Simulation summary

formula	system	functional	remark	spin-up minus spin-down s-electron count in the atomic PAW sphere [electrons]	p-projected spin density integrated over the atomic PAW sphere [electrons]	nd↑ − nd↓ in the atom's PAW sphere [electrons]
a-InGaZnO4 obtained at a quenching rate of 3 K ps⁻¹	In atom (neighbours O at 2.11, 2.14, 2.16, 2.23, 2.24 and 2.42 Å; nearest metal In at 3.13 Å; 4.88 Å from the defect) at an O vacancy (charge +1; the missing O was bonded to 2 In and 1 Ga; nearest metals In at 2.0 Å, Ga at 2.0 Å, In at 2.1 Å, Ga at 3.3 Å and Zn at 3.5 Å)	HSE06 on r2SCAN geometries	a learned potential made the glass; it may ionize in a larger cell; this form is never the stable one in HSE06	0.002	0.000	0.000